beta-Ga2O3, Tc on Ga's site, charge +1, spin 3/2, on the Ga site with 6 O at a mean 2.00 Å, about Cs symmetry, nucleus: Ga with 4 O at 1.82 to 1.89 Å, 3.36 Å from the atom with the most spin by r²SCAN on HSE06 geometries → quadrupole coupling eQVzz/h of ⁶⁹Ga 19.0 MHz, net spin on the atom (in its Voronoi cell) 0.005 electrons
wurtzite GaN (P63mc), Be on Ga's site next to Zn on Ga's site, charge -1, spin 1/2, about C1 symmetry, nucleus: Ga with 4 N at 1.95 to 1.97 Å, 4.59 Å from the atom with the most spin by DD-PBE0 on HSE06 geometries (remark: the sign means little, as η is near 1) → quadrupole coupling eQVzz/h of ⁶⁹Ga 5.96 MHz